DFT results

formula & symmetry & case & theory & remark & zero-phonon line (ZPL) for hole capture at q = +2 [eV] & relaxation energy E$_{rel}$ (hole capture, initial charge +2) [eV] & average phonon energy for hole capture in charge state +2 [meV] & lower bound on the Huang–Rhys factor S for hole capture in charge state +2 & classical NMP hole-capture barrier (initial charge state +2) [eV] & emission maximum assuming radiative hole capture by a center of charge +2 [eV] \\
\hline
rhombohedral NbLiO$_3$ & R3c, no. 161 & Li-site Ti & HSE06 & further charges may be stable & 3.77 & 1.11 & 78 & 14.2 & 1.59 & 2.66 \\